Computed values

Formula & System & Functional & Remark & Initial-state In 1s binding-energy shift (relative to its element's mean in the defect-free film) [eV] & Initial-state In 1s binding-energy shift (relative to the same atom without the defect) [eV] \\
\hline
amorphous-phase InGaZnO4 & In atom (bonded to 6 O; 3.89 Å from the defect) at an O vacancy holding one H (charge +1; as H on metal; the missing O was bonded to 2 In and 2 Zn; nearest metals Zn at 1.9 Å, In at 2.0 Å, In at 2.4 Å, Zn at 2.5 Å and Zn at 3.8 Å) & r2SCAN & not checked against measurements; a learned potential made the glass; without the cell's charged background, about 0.2 eV higher per unit of positive charge; with the core hole its sign may differ & -0.13 & 0.13 \\